SnPt3S4Se4 (P3m1), neutral S-on-Pt antisite (site 2 of 3), 48-atom cell, from the pure elements | DFT (PBEsol) (remark: doubtful: it includes the strain energy of another functional's geometry) | formation energy: 1.53 eV
ThSi2-type yttrium disilicide, La atom occupying an Y lattice site, 1/10 substitution | DFT (r2SCAN) | substitution energy: -0.25 eV
Zr7CN6 (C2/m), neutral N vacancy (site 1 of 3), 42-atom cell | DFT (PBEsol) | density of states within about 0.4 eV of the Fermi level: 0.316 states/eV per atom
Li4SrBi2 (R-3m), (10-10) surface, 4.1 Å film | DFT (PBEsol) (remark: doubtful) | work function: 2.82 eV
Sr2FeNbO6 (Fm-3m), Ni substituting for Fe, 1 in 4 | DFT (r2SCAN) (remark: not the ground state) | substitution energy: 1.73 eV
orthorhombic NaMg2InSe4 (sodium magnesium indium selenide) (Ama2, #40) | hybrid DFT (HSE06) | median energy of the optical transitions: 6.741 eV
tetragonal SrCa2Al intermetallic (P4mm, #99), (110) surface, 10.9 Å thick layer | SevenNet-0 (machine-learned potential) | surface energy: 0.25 J/m2
tetragonal FeCo3 intermetallic (I4/mmm, #139), (100) surface, 8.7 Å thick layer | DFT (r2SCAN) | work function: 4.38 eV
pyrochlore lutetium digermanate, Sb atom occupying a Ge lattice site, 1/8 substitution | PET-OMat-S (machine-learned potential) | substitution energy: 1.36 eV
Ga3B2P3Sb2 (R3m) | r2SCAN+SOC | formation energy: -0.03 eV/atom
orthorhombic silver tetrathioarsenate (Ag3AsS4) (Pmn2_1, #31), Re atom occupying an As lattice site, 1/4 substitution | DFT (r2SCAN) (remark: doubtful: two programs disagree under PBEsol) | largest spin moment on one atom: 0.939 μB
MgHgS2, (010) film, about 9 Å thick (on the ordered crystal's own axes), with Cd for the outermost Hg | DFT (LDA) | ionization energy: 6.11 eV
orthorhombic Fr2Cs2CuBr3 (francium cesium copper bromide) (Cmmm, #65) | DFT (PBEsol) | longitudinal speed of sound in a polycrystal: 1.993 km/s | transverse speed of sound in a polycrystal: 1.067 km/s | elastic Debye temperature: 97.85 K
(100)-oriented tetragonal Ti4NO surface (I4_1md, #109), 10.4 Å thick layer | HISS (remark: doubtful: it includes the strain energy of another functional's geometry) | surface energy: 2.42 J/m2
FeIr2Rh (Pmm2), (110) surface, 6.5 Å film | MACE-MPA-0 (machine-learned potential) (remark: not the ground state) | surface energy: 2.14 J/m2
hexagonal titanium monosulphide (TiS) (P-6m2, #187), Sn atom occupying a Ti lattice site, 1/18 substitution | OFR2 | density of states within about 0.4 eV of the Fermi level: 0.363 states/eV per atom
tetragonal Nb3VCr2Co2 intermetallic (I4mm, #107) | PET-OMat-S (machine-learned potential) | bulk modulus: 192 GPa
alpha-PbO2-type tin(IV) oxide, Be atom occupying a Sn lattice site, 1/8 substitution | hybrid DFT (HSE06) (remark: doubtful: it includes the strain energy of another functional's geometry) | substitution energy: 3.81 eV
triclinic AuCuSn2 intermetallic (P1, #1), neutral Sn antisite on the Cu site (site 1 of 3), 24-atom supercell | DFT (PBEsol) | density of states within about 0.4 eV of the Fermi level: 0.381 states/eV per atom
orthorhombic Ba2WO5 (barium tungsten oxide) (Pnma, #62), Mg atom occupying a W lattice site, 1/4 substitution | DFT (LDA) | net spin moment of the cell: 3.999 μB | largest spin moment on one atom: 0.762 μB
rhombohedral WCo intermetallic (R-3m, #166), (10-10) surface, 3.9 Å thick layer | DFT (PBEsol) | surface energy: 3.03 J/m2
monoclinic Pt2V2S3Se5 (Cm, #8) | r2SCAN+D3(BJ) | lattice constant a: 23.73 Å | lattice constant b: 3.544 Å | lattice constant c: 5.859 Å
(010)-oriented orthorhombic AlGa3P3As surface (Pmm2, #25), 9.7 Å thick layer | DFT (r2SCAN) | electron affinity: 4.33 eV
trigonal Hf3Zr3NiSb2 (hafnium zirconium nickel antimonide) (P31m, #157), neutral Ni antisite on the Hf site, 27-atom supercell | DFT (r2SCAN) | density of states within about 0.4 eV of the Fermi level: 0.651 states/eV per atom